Calculated properties

hybrid DFT (HSE06) gives titanium incorporated on the indium sublattice in InP a zero-phonon line for electron capture in charge state +1 of 0.83 eV, a relaxation energy for electron capture in charge state +1 of 0.19 eV, an average phonon energy ⟨ħω⟩ for electron trapping at a defect of charge +1 of 35 meV, an emission peak energy for radiative electron capture in charge state +1 of 0.64 eV and an emission bandwidth at room temperature for electron capture by a center of charge +1 of 0.25 eV. r2SCAN+SOC gives p-type carriers in HgCd4S5 (space group R3m, rhombohedral) (remark: The undoped crystal's own electrons and holes change the coefficient by 10 μV/K or more up to 10¹⁸ per cm³ at 900 K, and the second set's often at heavier doping and lower temperature too. Those values hang on the gap, and on giving electrons and holes the same relaxation time. r2SCAN usually makes a gap too narrow. HSE06 gives these bands a gap of 1.54 eV) a (S²σ/τ)_max at T = 900 K of 27 ×10¹⁰ W/(m K² s). r2SCAN+U predicts that FrMn2F6 (space group Imma, orthorhombic) has a Mn–F nearest-neighbor distance of 1.91 angstrom and a Fr–F nearest-neighbor distance of 3.13 angstrom. r2SCAN+rVV10 gives a film of ScPt3(111) on trigonal SiO2(10-10) (remark: this method failed a lab check: work of separation) a work of separation of 2.13 J/m^2. DFT (r2SCAN) predicts that the Mössbauer signal from 193Ir nuclei in Sr2IrNbO6 (space group P21/m, monoclinic) has a QS(Ir) of 0.98 mm/s, a V_zz at the Ir nucleus of 6.10 ×10²¹ V/m² and a (V_xx − V_yy)/V_zz at the Ir site of 0.50. r2SCAN+rVV10 with HSE06 band edges gives 6H SiC(0001)B on I41/a SrAu2O4(100) a VBO (SiC − SrAu2O4) of 1.02 eV and a CBO (SiC − SrAu2O4) of 0.81 eV. r2SCAN+SOC predicts that Bi6GeTe10 (space group R-3m, rhombohedral) (remark: The undoped crystal's own electrons and holes change the coefficient by 10 μV/K or more up to 10¹⁹ per cm³ at 300 K, up to 10²⁰ at 600 K and up to 10²⁰ at 900 K, and the second set's often at heavier doping and lower temperature too. Those values, of which some even have their sign reversed, hang on the gap, and on giving electrons and holes the same relaxation time. r2SCAN usually makes a gap too narrow. HSE06 gives these bands a gap of 0.02 eV) has a σ_c/τ (undoped, 300 K) of 0.052 ×10¹⁸ per Ω m s and a σ_c/τ (undoped, 600 K) of 0.42 ×10¹⁸ per Ω m s. r2SCAN with HSE06 band edges predicts that a gallium antisite on the yttrium site in Y4Ga2O9 (space group P21/c, monoclinic) (crystallographic site 4e at (0.27, 0.1, 0.8), synthesis conditions most favoring the defect) (remark: further charges may be stable) has a defect formation energy of the +1 charge state for E_F at the valence band edge of 0.11 eV. r2SCAN+U gives Na3Ni(CO3)(PO4) (space group P21/m, monoclinic) (300 K) a percentage share of four-phonon interactions in the scattering of heat-conducting phonons of 14 and a coherence contribution to lattice thermal conductivity in percent of 23. r2SCAN with HSE06 band edges predicts that tungsten incorporated on the bismuth sublattice in LaBiO4 (space group C2/c, monoclinic) (at the chemical potentials of the host's decomposition phases) has a defect formation energy of the +1 charge state for E_F at the valence band edge of -1.66 eV. r2SCAN+rVV10 predicts that Cs5N2I4 (space group P2/m, monoclinic) has an effective electron mass in the b direction of 1.8 m_0, an effective mass m_n* for electrons 7° away from the c axis of 3.5 m_0 and a m_e* at 7° from the (100) plane normal of 29 m_0. DFT (r2SCAN) gives Ba4AgAuO6 (space group Cmcm) a V_zz at the Au nucleus of 26.6 ×10²¹ V/m², a (V_xx − V_yy)/V_zz at the Au site of 0.45, an unsigned quadrupole coupling constant (QCC) of Au of 352 MHz and a highest nuclear quadrupole resonance frequency of gold of 182 MHz. DFT (r2SCAN) predicts that La6MgCu (space group I4/mmm, tetragonal) has a (V_xx − V_yy)/V_zz at the Mg site of 0.00 and a (V_xx − V_yy)/V_zz at the Cu site of 0.00. DFT (r2SCAN) gives ScP3O9 (space group Cc, monoclinic) (300 K) a lattice thermal conductivity κ_L of an individual 100 nm crystallite along the a axis of 1.9 W/(m K), an intragranular κ_lat along the b axis (grain size 100 nm) of 1.7 W/(m K) and a lattice thermal conductivity κ_L of an individual 100 nm crystallite along the c axis of 1.9 W/(m K). DFT (r2SCAN) predicts that CsMo6Se7 (space group R-3, rhombohedral) has an elastic stiffness constant C15 of -3.7 GPa. r2SCAN+SOC gives NiMnS3 (space group R-3) a magnetocrystalline anisotropy K of 0.020 MJ/m³ and an anisotropy energy E_ani of 0.0049 meV per magnetic atom. DFT (r2SCAN) predicts that the Mössbauer signal from 193Ir nuclei in SrIr2Ga2 (space group Fddd, orthorhombic) has a QS(Ir) of 4.94 mm/s, a V_zz at the Ir nucleus of 32.0 ×10²¹ V/m² and a (V_xx − V_yy)/V_zz at the Ir site of 0.08. DFT (r2SCAN) gives the 197Au Mössbauer spectrum of SrAu2S4 (space group I41/a) a QS(Au) of 2.63 mm/s, a V_zz at the Au nucleus of 24.5 ×10²¹ V/m² and a (V_xx − V_yy)/V_zz at the Au site of 0.23. r2SCAN+rVV10 predicts that Pn-3m SiC2N4(111) on P63/m AcBr3(10-10) has a work of separation of 0.44 J/m^2. r2SCAN+rVV10 with HSE06 band edges predicts that a Co2FeGa(100) contact to PbBrF(001) (remark: this method failed a lab check: a barrier's change between two metals on one substrate) has a Φ_Bn of 0.12 eV. r2SCAN+rVV10 with HSE06 band edges gives hexagonal Si3N4(10-10)/GeSb2Te4(0001) (remark: this method missed its lab check) a CBO (Si3N4 − GeSb2Te4) of 3.77 eV. HSE06 on a learned potential's paths predicts that selenium interstitial migration in 3R-MoSe2 (path: the easiest) has an activation barrier for hopping of 0.30 eV. DFT (r2SCAN) gives Ba2DyNpO6 (space group C2/m, monoclinic) (remark: 4f levels left out) a ΔE_f with SOC of -3.487 eV/atom. DFT (r2SCAN) gives the Mössbauer signal from 193Ir nuclei in IrCu7Zn4 (space group P-1, triclinic) a QS(Ir) of 0.88 mm/s, a V_zz at the Ir nucleus of 5.32 ×10²¹ V/m² and a (V_xx − V_yy)/V_zz at the Ir site of 0.69. HSE06+SOC gives Y3AlC3 (space group Pmma, orthorhombic) an intrinsic Seebeck coefficient along the a axis at room temperature of 4 μV/K, an intrinsic Seebeck coefficient along the a axis at 600 K of 1 μV/K and an intrinsic Seebeck coefficient along the a axis at 900 K of -5 μV/K. r2SCAN+SOC predicts that V2Ni3Ge (space group P63/mmc, hexagonal) has an orbital magnetic moment of vanadium with spins along c of -0.002 μB and an orbital magnetic moment of nickel with spins along c of 0.020 μB. r2SCAN+SOC gives WCrCoIr (space group Pmmm, orthorhombic) an orbital magnetic moment of cobalt with spins along c of 0.082 μB and a W orbital moment for magnetization along the b axis of -0.046 μB. r2SCAN with HSE06 band edges predicts that Nb on Hf's site in Hf2ON2 (space group I4/mmm) (remark: further charges may be stable) has a classical NMP hole-capture barrier (initial charge state 0) of 1.56 eV. DFT (r2SCAN) gives the Mössbauer signal from 197Au nuclei in La3Au2In9 (space group Immm, orthorhombic) a QS(Au) of 0.19 mm/s, a V_zz at the Au nucleus of 1.56 ×10²¹ V/m² and a (V_xx − V_yy)/V_zz at the Au site of 0.92. r2SCAN+rVV10 with HSE06 band edges gives an AcH2(111) contact to CrGeTe3(0001) (remark: this method failed a lab check: a barrier's change between two metals on one substrate) a Φ_Bn of 0.23 eV and a Φ_Bp of 0.32 eV. r2SCAN+rVV10 predicts that ErAgUS4 (space group Imma, orthorhombic) has a ΔE_f with SOC of -1.633 eV/atom and a density of states at the Fermi level with spin-orbit coupling of 0.12 per eV per atom. DFT (r2SCAN) gives the 193Ir Mössbauer spectrum of Hf2MoIr (space group P4/mmm) a QS(Ir) of 4.56 mm/s, a V_zz at the Ir nucleus of 29.6 ×10²¹ V/m² and a (V_xx − V_yy)/V_zz at the Ir site of 0.00.